Relaxed structures from a DFT study of interstitial Be at the threading edge (a-type) dislocation in GaN (P63mc)

They can include metastable forms and reference structures, such as a clean host or a free molecule. Learned potentials proposed many of the starting structures, and made any amorphous part.

The defect in the dipole's cell (BeGa340N340), relaxed in r2SCAN:
681
Lattice="27.1054 0 -0.0001 1.511 27.6512 -0.0001 0 0 10.3674" pbc="T T T"
Ga 19.519 1.539 0.001
Ga 16.19 1.601 0.001
Ga 22.856 1.594 0
Ga 12.819 1.767 0.001
Ga 26.249 1.757 0.001
Ga 2.556 1.941 0.001
Ga 9.424 1.95 0.001
Ga 4.121 4.736 0
Ga 7.867 4.753 0.001
Ga 11.897 10.123 -0.001
Ga 12.076 15.853 0
Ga 2.904 15.962 0
Ga 5.973 16.045 0.001
Ga 9.046 16.004 0.002
Ga 13.686 18.593 -0.001
Ga 1.303 18.675 0.001
Ga 10.614 18.739 0.002
Ga 4.393 18.789 0.002
Ga 7.509 18.809 0.002
Ga 23.618 21.157 0.002
Ga 15.39 21.308 0.004
Ga 26.673 21.357 0.004
Ga 2.721 21.496 0.002
Ga 9.097 21.543 0.002
Ga 12.266 21.453 0.002
Ga 5.908 21.56 0.002
Ga 21.03 23.656 0.021
Ga 17.485 23.895 0.007
Ga 24.591 23.935 0.007
Ga 14.106 24.095 0.003
Ga 27.984 24.122 0.003
Ga 10.79 24.237 0.001
Ga 4.213 24.254 0.001
Ga 7.505 24.293 0.001
Ga 19.34 26.469 0.004
Ga 22.721 26.474 0.004
Ga 15.929 26.66 0.004
Ga 26.153 26.673 0.004
Ga 12.542 26.847 0.003
Ga 2.453 26.854 0.003
Ga 5.838 27.003 0.001
Ga 9.171 27 0.001
Ga 20.971 20.224 0.337
N 19.578 18.064 1.769
N 17.976 9.812 1.942
N 21.076 9.778 1.941
N 14.906 9.948 1.945
N 24.167 9.857 1.941
N 27.209 10.047 1.941
N 11.878 10.137 1.944
N 3.034 10.369 1.923
N 8.942 10.411 1.924
N 5.987 10.643 1.9
N 19.524 12.558 1.929
N 22.572 12.583 1.928
N 16.5 12.7 1.937
N 25.582 12.769 1.936
N 13.507 12.908 1.942
N 1.436 13.059 1.935
N 10.531 13.127 1.938
N 4.438 13.286 1.929
N 7.526 13.306 1.93
N 21.035 15.282 1.897
N 18.041 15.416 1.922
N 24.025 15.467 1.926
N 15.077 15.677 1.94
N 26.977 15.775 1.937
N 12.082 15.872 1.942
N 2.889 15.983 1.938
N 9.056 16.024 1.941
N 5.971 16.061 1.94
N 22.481 18.101 1.902
N 16.679 18.438 1.932
N 25.371 18.49 1.932
N 13.672 18.616 1.944
N 1.297 18.691 1.943
N 4.39 18.798 1.946
N 7.509 18.817 1.947
N 10.615 18.753 1.946
N 19.52 1.517 1.966
N 16.194 1.575 1.967
N 22.854 1.564 1.967
N 12.818 1.742 1.966
N 26.25 1.726 1.965
N 2.56 1.914 1.968
N 9.42 1.927 1.968
N 5.994 2.092 1.975
N 17.883 4.27 1.96
N 21.161 4.256 1.96
N 24.467 4.33 1.96
N 14.59 4.364 1.961
N 0.727 4.494 1.963
N 11.244 4.531 1.964
N 4.166 4.707 1.972
N 7.818 4.725 1.973
N 19.523 7.005 1.952
N 22.73 7.027 1.952
N 16.324 7.068 1.953
N 25.95 7.141 1.953
N 13.123 7.206 1.955
N 2.09 7.356 1.951
N 9.893 7.407 1.953
N 5.211 7.791 1.95
N 6.779 7.802 1.952
N 18.51 21.135 1.956
N 23.533 21.17 1.961
N 15.425 21.309 1.959
N 26.634 21.35 1.958
N 2.708 21.489 1.955
N 9.101 21.541 1.955
N 12.279 21.453 1.955
N 5.906 21.555 1.954
N 21.032 23.594 1.991
N 17.486 23.875 1.973
N 24.585 23.899 1.971
N 14.11 24.07 1.964
N 27.979 24.09 1.963
N 4.209 24.232 1.962
N 10.794 24.219 1.962
N 7.505 24.276 1.962
N 19.349 26.438 1.975
N 22.714 26.439 1.975
N 15.933 26.631 1.969
N 26.148 26.635 1.968
N 2.45 26.821 1.966
N 12.545 26.82 1.966
N 5.833 26.975 1.967
N 9.175 26.975 1.968
Ga 21.001 17.07 2.531
Ga 18.064 17.243 2.532
Ga 19.736 19.802 2.495
Ga 22.257 19.89 2.507
Ga 17.85 0.657 2.594
Ga 21.19 0.657 2.593
Ga 14.47 0.821 2.595
Ga 24.587 0.823 2.595
Ga 0.89 1.006 2.595
Ga 11.081 1.007 2.595
Ga 4.308 1.177 2.592
Ga 7.678 1.178 2.592
Ga 16.219 3.428 2.592
Ga 19.519 3.37 2.592
Ga 22.827 3.415 2.592
Ga 12.883 3.584 2.593
Ga 26.182 3.565 2.593
Ga 2.481 3.754 2.597
Ga 9.499 3.77 2.597
Ga 5.994 3.97 2.598
Ga 17.909 6.116 2.591
Ga 21.132 6.102 2.591
Ga 14.688 6.21 2.591
Ga 24.369 6.173 2.59
Ga 0.524 6.331 2.59
Ga 11.451 6.373 2.591
Ga 3.816 6.53 2.592
Ga 8.176 6.551 2.593
Ga 19.518 8.846 2.591
Ga 16.403 8.912 2.592
Ga 22.646 8.867 2.591
Ga 25.752 8.978 2.593
Ga 13.325 9.051 2.594
Ga 1.698 9.181 2.595
Ga 10.292 9.24 2.596
Ga 4.61 9.547 2.589
Ga 7.378 9.564 2.589
Ga 17.978 11.647 2.588
Ga 21.055 11.609 2.586
Ga 24.126 11.689 2.588
Ga 14.945 11.793 2.591
Ga 27.151 11.889 2.59
Ga 11.946 11.99 2.591
Ga 3.007 12.19 2.591
Ga 8.973 12.232 2.591
Ga 5.988 12.399 2.591
Ga 19.508 14.375 2.578
Ga 22.566 14.398 2.579
Ga 16.496 14.534 2.586
Ga 25.585 14.598 2.587
Ga 13.522 14.757 2.589
Ga 1.441 14.889 2.589
Ga 10.527 14.959 2.592
Ga 4.449 15.089 2.593
Ga 7.507 15.11 2.594
Ga 24.025 17.275 2.586
Ga 15.123 17.523 2.584
Ga 26.949 17.609 2.586
Ga 12.106 17.708 2.591
Ga 2.871 17.803 2.593
Ga 9.049 17.846 2.593
Ga 5.956 17.881 2.593
Ga 16.89 20.25 2.607
Ga 25.158 20.304 2.607
Ga 13.807 20.444 2.594
Ga 1.161 20.513 2.596
Ga 4.326 20.624 2.593
Ga 7.502 20.645 2.593
Ga 10.668 20.582 2.593
Ga 19.115 22.891 2.599
Ga 22.944 22.932 2.599
Ga 15.726 23.122 2.591
Ga 26.349 23.162 2.591
Ga 2.581 23.316 2.591
Ga 12.411 23.281 2.591
Ga 5.87 23.387 2.591
Ga 9.136 23.374 2.591
Ga 21.029 25.518 2.595
Ga 17.588 25.709 2.597
Ga 24.483 25.729 2.598
Ga 14.192 25.9 2.596
Ga 27.897 25.919 2.595
Ga 4.174 26.069 2.593
Ga 7.505 26.117 2.592
Ga 10.829 26.058 2.593
N 20.224 19.868 4.419
N 21.811 19.888 4.428
N 17.913 6.119 4.545
N 21.126 6.106 4.544
N 14.713 6.209 4.544
N 24.344 6.177 4.543
N 0.443 6.322 4.54
N 11.536 6.359 4.541
N 3.559 6.488 4.521
N 8.438 6.507 4.522
N 19.516 8.839 4.535
N 16.405 8.901 4.536
N 22.64 8.86 4.535
N 13.343 9.035 4.536
N 25.736 8.967 4.533
N 1.659 9.162 4.53
N 10.333 9.216 4.532
N 4.538 9.533 4.501
N 7.453 9.549 4.502
N 17.969 11.631 4.527
N 21.055 11.596 4.526
N 24.134 11.675 4.527
N 14.939 11.777 4.533
N 27.156 11.876 4.53
N 11.941 11.969 4.535
N 3.003 12.185 4.522
N 8.978 12.226 4.524
N 5.989 12.363 4.511
N 19.501 14.356 4.513
N 22.58 14.378 4.513
N 16.491 14.525 4.526
N 25.59 14.594 4.525
N 13.512 14.737 4.533
N 1.447 14.881 4.529
N 10.519 14.948 4.532
N 4.455 15.073 4.527
N 7.499 15.094 4.528
N 21.032 17.027 4.46
N 18.079 17.25 4.476
N 23.99 17.294 4.513
N 15.136 17.509 4.532
N 26.929 17.604 4.53
N 12.11 17.698 4.538
N 2.863 17.797 4.535
N 9.045 17.838 4.537
N 5.951 17.875 4.536
N 13.873 20.442 4.549
N 28.202 20.513 4.548
N 4.305 20.627 4.546
N 7.5 20.648 4.546
N 10.686 20.582 4.547
N 17.846 0.68 4.562
N 21.194 0.682 4.561
N 14.47 0.843 4.559
N 24.585 0.849 4.558
N 0.887 1.032 4.559
N 11.083 1.029 4.559
N 4.312 1.209 4.563
N 7.674 1.208 4.563
N 16.219 3.443 4.554
N 19.519 3.384 4.554
N 22.825 3.433 4.553
N 12.891 3.598 4.554
N 26.174 3.583 4.553
N 2.467 3.767 4.561
N 9.513 3.78 4.561
N 5.994 4.029 4.574
N 17.095 20.241 4.554
N 24.963 20.297 4.553
N 19.193 22.921 4.571
N 22.873 22.951 4.568
N 15.763 23.129 4.557
N 26.315 23.171 4.557
N 2.566 23.33 4.554
N 12.424 23.292 4.554
N 5.865 23.4 4.552
N 9.138 23.385 4.552
N 21.03 25.555 4.572
N 17.597 25.728 4.565
N 24.473 25.749 4.564
N 14.199 25.919 4.56
N 27.89 25.942 4.559
N 4.173 26.094 4.558
N 7.504 26.137 4.557
N 10.827 26.08 4.558
Ga 4.884 7.71 5.085
Ga 7.11 7.725 5.087
Ga 19.519 1.541 5.184
Ga 16.189 1.603 5.185
Ga 22.857 1.595 5.184
Ga 12.819 1.765 5.185
Ga 26.247 1.754 5.185
Ga 2.555 1.938 5.184
Ga 9.425 1.948 5.184
Ga 5.994 2.125 5.181
Ga 17.882 4.285 5.181
Ga 21.159 4.274 5.181
Ga 24.461 4.35 5.18
Ga 14.595 4.379 5.18
Ga 0.707 4.508 5.178
Ga 11.265 4.542 5.178
Ga 4.12 4.735 5.184
Ga 7.867 4.752 5.185
Ga 19.521 7.011 5.18
Ga 22.716 7.034 5.179
Ga 16.336 7.072 5.18
Ga 25.905 7.144 5.178
Ga 13.169 7.205 5.178
Ga 1.943 7.349 5.178
Ga 10.044 7.396 5.179
Ga 17.974 9.809 5.181
Ga 21.071 9.776 5.18
Ga 14.912 9.941 5.182
Ga 24.16 9.852 5.182
Ga 27.191 10.04 5.182
Ga 11.897 10.124 5.183
Ga 3.011 10.369 5.178
Ga 8.969 10.409 5.179
Ga 5.989 10.568 5.167
Ga 19.517 12.551 5.178
Ga 22.574 12.572 5.18
Ga 16.496 12.694 5.18
Ga 25.586 12.761 5.18
Ga 13.501 12.89 5.182
Ga 1.443 13.05 5.181
Ga 10.527 13.116 5.183
Ga 4.452 13.258 5.182
Ga 7.515 13.278 5.182
Ga 21.032 15.274 5.18
Ga 18.049 15.431 5.172
Ga 24.016 15.462 5.176
Ga 15.074 15.657 5.181
Ga 26.983 15.76 5.182
Ga 12.077 15.855 5.185
Ga 2.898 15.965 5.184
Ga 5.97 16.047 5.185
Ga 9.046 16.006 5.186
Ga 19.635 18.084 5.164
Ga 22.404 18.107 5.173
Ga 16.725 18.394 5.189
Ga 25.338 18.466 5.192
Ga 13.692 18.594 5.188
Ga 1.28 18.675 5.187
Ga 10.618 18.739 5.188
Ga 4.383 18.789 5.187
Ga 7.507 18.809 5.187
Ga 18.809 21.098 5.195
Ga 23.242 21.134 5.189
Ga 15.536 21.286 5.181
Ga 26.533 21.336 5.183
Ga 12.316 21.446 5.184
Ga 2.673 21.489 5.184
Ga 9.109 21.541 5.185
Ga 5.897 21.557 5.185
Ga 21.026 23.677 5.203
Ga 17.507 23.885 5.197
Ga 24.563 23.911 5.196
Ga 14.125 24.078 5.187
Ga 27.964 24.104 5.187
Ga 4.205 24.247 5.185
Ga 10.798 24.23 5.185
Ga 7.505 24.288 5.185
Ga 19.342 26.476 5.188
Ga 22.719 26.479 5.188
Ga 15.934 26.655 5.189
Ga 26.146 26.664 5.189
Ga 2.448 26.847 5.186
Ga 12.546 26.841 5.187
Ga 5.836 26.999 5.184
Ga 9.172 26.996 5.184
N 12.818 1.742 7.15
N 26.249 1.725 7.149
N 17.883 4.27 7.144
N 21.162 4.257 7.143
N 24.467 4.33 7.144
N 14.59 4.364 7.145
N 0.726 4.494 7.147
N 11.244 4.531 7.148
N 19.523 7.006 7.136
N 22.729 7.029 7.136
N 16.325 7.07 7.137
N 25.95 7.142 7.137
N 13.123 7.206 7.139
N 2.089 7.356 7.135
N 9.893 7.407 7.136
N 5.21 7.791 7.134
N 6.779 7.801 7.135
N 17.977 9.816 7.126
N 21.075 9.782 7.125
N 24.166 9.861 7.126
N 14.907 9.95 7.129
N 27.208 10.048 7.124
N 11.878 10.138 7.128
N 3.034 10.369 7.106
N 8.942 10.411 7.108
N 5.987 10.644 7.083
N 19.525 12.567 7.112
N 22.569 12.592 7.115
N 16.503 12.705 7.12
N 25.581 12.771 7.118
N 13.507 12.908 7.126
N 1.435 13.06 7.119
N 10.532 13.127 7.121
N 4.438 13.286 7.112
N 7.526 13.306 7.113
N 21.032 15.32 7.103
N 18.044 15.443 7.104
N 24.023 15.471 7.103
N 15.076 15.678 7.123
N 26.977 15.776 7.121
N 12.083 15.872 7.126
N 2.889 15.983 7.122
N 9.056 16.024 7.124
N 5.971 16.061 7.123
N 19.564 18.122 7.052
N 22.472 18.143 7.08
N 16.687 18.424 7.123
N 25.374 18.489 7.123
N 13.675 18.614 7.129
N 1.295 18.69 7.127
N 4.389 18.797 7.129
N 7.51 18.817 7.13
N 10.616 18.752 7.13
N 18.576 21.115 7.113
N 23.466 21.148 7.107
N 15.443 21.307 7.118
N 26.616 21.348 7.121
N 2.701 21.488 7.133
N 9.102 21.541 7.136
N 12.285 21.452 7.132
N 5.905 21.554 7.135
N 14.113 24.067 7.147
N 27.976 24.087 7.146
N 4.208 24.231 7.145
N 10.795 24.217 7.145
N 7.505 24.275 7.145
N 2.449 26.82 7.149
N 12.546 26.818 7.149
N 19.52 1.518 7.15
N 16.194 1.576 7.151
N 22.854 1.565 7.151
N 2.56 1.914 7.151
N 9.42 1.927 7.152
N 5.994 2.091 7.158
N 4.166 4.707 7.155
N 7.818 4.725 7.157
N 21.031 23.607 7.183
N 17.493 23.867 7.161
N 24.578 23.889 7.159
N 19.349 26.44 7.16
N 22.713 26.441 7.16
N 15.935 26.629 7.153
N 26.146 26.633 7.152
N 5.832 26.975 7.151
N 9.176 26.974 7.151
Ga 17.85 0.656 7.777
Ga 21.19 0.657 7.777
Ga 14.47 0.82 7.778
Ga 24.586 0.821 7.778
Ga 0.89 1.005 7.778
Ga 11.081 1.006 7.779
Ga 4.308 1.177 7.776
Ga 7.678 1.178 7.776
Ga 16.219 3.429 7.776
Ga 19.519 3.37 7.776
Ga 22.827 3.415 7.775
Ga 12.883 3.584 7.776
Ga 26.182 3.564 7.776
Ga 2.481 3.754 7.78
Ga 9.499 3.77 7.781
Ga 5.994 3.97 7.781
Ga 17.909 6.117 7.775
Ga 21.132 6.103 7.774
Ga 14.689 6.211 7.775
Ga 24.368 6.173 7.774
Ga 0.524 6.331 7.774
Ga 11.452 6.373 7.774
Ga 3.816 6.53 7.775
Ga 8.176 6.551 7.777
Ga 19.519 8.848 7.775
Ga 16.404 8.914 7.776
Ga 22.645 8.869 7.775
Ga 25.751 8.98 7.777
Ga 13.326 9.052 7.778
Ga 1.698 9.182 7.779
Ga 10.292 9.24 7.779
Ga 4.61 9.547 7.772
Ga 7.378 9.564 7.772
Ga 21.053 11.614 7.771
Ga 17.98 11.652 7.773
Ga 24.124 11.694 7.773
Ga 14.947 11.796 7.775
Ga 27.149 11.89 7.773
Ga 11.947 11.99 7.775
Ga 3.007 12.19 7.774
Ga 8.973 12.232 7.775
Ga 5.988 12.399 7.775
Ga 19.506 14.389 7.764
Ga 22.564 14.412 7.767
Ga 16.502 14.543 7.77
Ga 25.581 14.602 7.768
Ga 13.522 14.757 7.774
Ga 1.441 14.889 7.774
Ga 10.528 14.959 7.776
Ga 4.449 15.089 7.777
Ga 7.507 15.11 7.777
Ga 21.006 17.12 7.787
Ga 18.072 17.259 7.81
Ga 24.006 17.29 7.752
Ga 15.125 17.521 7.779
Ga 26.948 17.609 7.777
Ga 12.108 17.708 7.777
Ga 2.871 17.804 7.777
Ga 9.049 17.846 7.777
Ga 5.956 17.881 7.777
Ga 19.859 19.885 7.825
Ga 22.137 19.949 7.772
Ga 16.919 20.252 7.751
Ga 25.125 20.309 7.755
Ga 13.817 20.447 7.767
Ga 1.15 20.515 7.767
Ga 4.323 20.624 7.772
Ga 7.502 20.645 7.774
Ga 10.671 20.583 7.772
Ga 19.129 22.869 7.792
Ga 22.931 22.907 7.788
Ga 15.729 23.115 7.774
Ga 26.347 23.156 7.774
Ga 2.58 23.314 7.773
Ga 12.412 23.28 7.773
Ga 5.869 23.386 7.774
Ga 9.136 23.373 7.774
Ga 21.029 25.514 7.777
Ga 17.59 25.703 7.778
Ga 24.48 25.723 7.776
Ga 14.193 25.898 7.777
Ga 27.896 25.917 7.776
Ga 4.173 26.069 7.775
Ga 7.505 26.117 7.775
Ga 10.829 26.057 7.775
N 17.848 0.674 9.746
N 21.192 0.677 9.746
N 14.47 0.846 9.742
N 24.587 0.854 9.741
N 0.889 1.038 9.742
N 11.081 1.034 9.742
N 4.313 1.212 9.746
N 7.673 1.211 9.746
N 16.22 3.442 9.738
N 19.519 3.382 9.737
N 22.824 3.432 9.737
N 12.891 3.599 9.738
N 26.174 3.585 9.736
N 2.468 3.77 9.744
N 9.513 3.782 9.745
N 17.914 6.118 9.728
N 21.126 6.106 9.728
N 14.713 6.209 9.728
N 24.344 6.177 9.727
N 0.443 6.322 9.723
N 11.536 6.359 9.725
N 3.559 6.488 9.704
N 8.438 6.508 9.705
N 19.516 8.839 9.719
N 16.406 8.901 9.72
N 22.639 8.861 9.718
N 13.343 9.034 9.72
N 25.734 8.967 9.717
N 1.661 9.16 9.713
N 10.334 9.216 9.716
N 4.539 9.531 9.684
N 7.453 9.548 9.685
N 17.971 11.632 9.712
N 21.054 11.598 9.71
N 24.129 11.68 9.712
N 14.938 11.774 9.716
N 27.161 11.867 9.713
N 11.941 11.967 9.718
N 3.006 12.182 9.705
N 8.978 12.224 9.707
N 5.99 12.361 9.694
N 19.498 14.357 9.692
N 22.566 14.4 9.699
N 16.487 14.517 9.707
N 25.61 14.57 9.706
N 13.51 14.734 9.718
N 1.456 14.874 9.712
N 10.518 14.945 9.716
N 4.459 15.07 9.71
N 7.501 15.091 9.711
N 20.921 17.133 9.709
N 18.122 17.24 9.727
N 24.054 17.231 9.683
N 15.132 17.503 9.721
N 26.961 17.592 9.717
N 12.103 17.694 9.722
N 2.88 17.791 9.718
N 9.043 17.835 9.721
N 5.957 17.872 9.72
N 19.525 19.665 9.743
N 22.473 19.83 9.715
N 16.815 20.258 9.697
N 25.226 20.312 9.706
N 13.78 20.444 9.723
N 1.186 20.514 9.722
N 4.332 20.626 9.726
N 7.499 20.647 9.727
N 10.656 20.581 9.727
N 15.728 23.141 9.745
N 26.349 23.185 9.744
N 2.581 23.337 9.738
N 12.409 23.298 9.738
N 5.869 23.403 9.735
N 9.134 23.388 9.736
N 17.591 25.732 9.746
N 24.483 25.762 9.744
N 14.191 25.931 9.741
N 27.898 25.954 9.741
N 4.177 26.1 9.741
N 7.504 26.141 9.74
N 10.824 26.085 9.741
N 5.995 4.03 9.757
N 19.138 22.872 9.766
N 22.938 22.928 9.763
N 21.03 25.532 9.758
Ga 4.885 7.709 10.269
Ga 7.111 7.725 10.271
Ga 21.007 15.332 10.335
Be 19.524 17.987 10.315
Ga 22.469 18.004 10.335
Ga 5.995 2.127 10.365
Ga 17.883 4.285 10.365
Ga 21.159 4.274 10.365
Ga 24.46 4.35 10.363
Ga 14.595 4.379 10.364
Ga 0.707 4.51 10.361
Ga 11.265 4.542 10.361
Ga 19.521 7.012 10.364
Ga 22.715 7.034 10.363
Ga 16.336 7.072 10.363
Ga 25.904 7.144 10.361
Ga 13.17 7.204 10.362
Ga 1.943 7.348 10.362
Ga 10.044 7.396 10.363
Ga 17.975 9.809 10.364
Ga 21.071 9.778 10.364
Ga 14.912 9.94 10.365
Ga 24.157 9.855 10.365
Ga 27.193 10.035 10.366
Ga 3.012 10.367 10.361
Ga 8.969 10.408 10.362
Ga 5.99 10.567 10.351
Ga 19.519 12.559 10.36
Ga 22.566 12.586 10.36
Ga 16.496 12.693 10.362
Ga 25.592 12.748 10.364
Ga 13.501 12.889 10.365
Ga 1.446 13.046 10.364
Ga 10.527 13.114 10.366
Ga 4.453 13.256 10.365
Ga 7.515 13.277 10.366
Ga 18.047 15.439 10.351
Ga 24.04 15.429 10.36
Ga 15.076 15.656 10.361
Ga 26.992 15.752 10.362
Ga 16.747 18.398 10.35
Ga 25.371 18.466 10.355
Ga 18.43 21.072 10.355
